Calculated properties

defect chalcopyrite Ga2HgS4 [I-4], (100) slab, outermost layer half a plane of S, subsurface half a plane of S and HgGa2 / r2SCAN meta-GGA / offset of occupied surface levels above the VB edge: 0.55 eV / mean of the two principal surface stresses (tension positive): -0.2 N/m
hexagonal Co6MgP4 [P-6m2], (10-10) slab, outermost layer Co, subsurface 2 P / r2SCAN meta-GGA / E_vac − EF: 4.85 eV
SrMg2Pt [Cmcm], (100) surface, ending in SrMg2Pt over SrMg2Pt / r2SCAN meta-GGA / mean of the two principal surface stresses (tension positive): 0.7 N/m
orthorhombic Ba2O5W [Pnma], (100) slab, outermost layer BaO2 (out of BaWO2), subsurface O, W (out of BaWO2) and BaO / r2SCAN meta-GGA / mean of the two principal surface stresses (tension positive): 0.4 N/m
monoclinic BeLiN [P21/c], substitutional Gd impurity at the Li site (Gd(Li)) / HSE06 hybrid DFT (remark: further charges may be stable; 4f levels left out) / charge-state transition level (2+/+) referenced to the VBM: 2.78 eV / charge-state transition level (2+/+) under the CBM: 1.12 eV / charge-state transition level (+/0) referenced to the VBM: 3.19 eV / charge-state transition level (+/0) under the CBM: 0.71 eV
BeP2 [C2/c], Si on P's site, site 4e at 0 0.56 0.25 / r2SCAN with HSE06 band edges / number of singly occupied orbitals in the 0 charge state: 1 / number of singly occupied orbitals in the -1 charge state: 0.00
Ba3Pd20O40 [Cm] / r2SCAN meta-GGA / E_f: -0.78 eV atom⁻¹
cubic ordered ZnSe0.875S0.125 [F-43m], antisite S on the Zn sublattice (S(Zn)), Wyckoff position 16e at (0.62, 0.62, 0.62) / HSE06 hybrid DFT (remark: further charges may be stable) / charge-state transition level (+/0) referenced to the VBM: 0.33 eV / charge-state transition level (+/0) under the CBM: 2.13 eV / charge-state transition level (0/2-) referenced to the VBM: 1.59 eV / charge-state transition level (0/2-) under the CBM: 0.87 eV
LiHo3Ge2O8F2 [C2/c], Al on Ge's site / r2SCAN with HSE06 band edges / full width at half maximum of the emission band at 300 K for electron capture at charge 0: 0.68 eV
rhombohedral Ba2NdO6Sb [R-3], O-site vacancy (V(O)), Δμ at the growth limit of lowest defect ΔHf / r2SCAN with HSE06 band edges (remark: further charges may be stable) / formation energy ΔEf with the Fermi level at the center of the bandgap: 1.56 eV
CoSbS [Pbca], (010) surface, ending in Sb over Co / r2SCAN meta-GGA / E_surf: 0.90 J/m2
pyrochlore O7Sc2Si2 [Fd-3m], native Si interstitial (Si(i)) / DD-RSH-CAM (remark: further charges may be stable) / charge-state transition level (4+/2+) referenced to the VBM: 4.94 eV / charge-state transition level (4+/2+) under the CBM: 2.31 eV / charge-state transition level (2+/0) referenced to the VBM: 6.06 eV / charge-state transition level (2+/0) under the CBM: 1.19 eV
triclinic C6H12Ga4O18P6 [P-1], (010) slab, outermost layer Ga, subsurface O / r2SCAN+rVV10 / shift of the outer Ga atoms toward the vacuum, relative to the slab midplane: -0.85 Å
Ca2MgO3 [P-3m1], Mg vacancy / HSE06 hybrid DFT (remark: further charges may be stable) / charge-state transition level (2+/-) referenced to the VBM: 0.66 eV / charge-state transition level (2+/-) under the CBM: 5.07 eV / charge-state transition level (-/2-) referenced to the VBM: 1.01 eV / charge-state transition level (-/2-) under the CBM: 4.72 eV
Cd2ZnSe2S [Cmc21], N on S's site / HSE06 hybrid DFT (remark: further charges may be stable) / charge-state transition level (0/-) referenced to the VBM: 0.26 eV / charge-state transition level (0/-) under the CBM: 1.77 eV
SrSc2S4 [Pnma], (001) surface, ending in S over Sr / r2SCAN meta-GGA / E_surf: 0.79 J/m2
rutile O2Ti [P42/mnm], substitutional C impurity at the Ti site (C(Ti)) / HSE06 hybrid DFT / charge-state transition level (4+/0) referenced to the VBM: 0.89 eV / charge-state transition level (4+/0) under the CBM: 2.51 eV
HfO2 [Pca21], vacancy of Hf next to interstitial H / HSE06 hybrid DFT (remark: the host may rearrange around v_Hf–H_i(+1); v_Hf(0) can rearrange into a lower defect; the host may rearrange around v_Hf(0); v_Hf can rearrange into a lower defect) / pairing energy for V(Hf)^{0} + H(i)^{+} -> (V(Hf)–H(i))^{+} (isolated defects minus complex): 1.37 eV
orthorhombic BrHg2P [Pmma] / HSE06 hybrid DFT / theoretical monolayer bandgap Eg: 1.59 eV
Hg2CdS3 [Cc], neutral S vacancy, site 4a at 0.38 0.25 0.62, S-rich / r2SCAN+rVV10 / formation energy E_f: 1.59 eV
tetragonal Pb3SnTe4 [P4/mmm], (111) slab, outermost layer half a plane of SnTe, subsurface PbTe, from the bulk band edges / HSE06 hybrid DFT / EA: 3.72 eV
orthorhombic Au5V [Cmmm], (110) slab, outermost layer half a plane of Au, subsurface Au and V / r2SCAN meta-GGA / E_vac − EF: 4.71 eV
monoclinic Cu2GeHgSe2Te2 [C2], H interstitial (H(i)), Δμ at the growth limit of lowest defect ΔHf / r2SCAN+rVV10 with HSE06 band edges / formation energy ΔEf with the Fermi level at the center of the bandgap: 1.48 eV
orthorhombic Cu2F8Zr [I222] / r2SCAN meta-GGA / atomic volume: 12.6 Å3/atom